| compound | space group | method | volume [Å³ per atom] |
|---|---|---|---|
| monoclinic LiCaGaN₂ | P2₁/c, No. 14 | r2SCAN meta-GGA | 11.7 |
| Mg2Pt3Al | Cmmm | r2SCAN meta-GGA | 15.1 |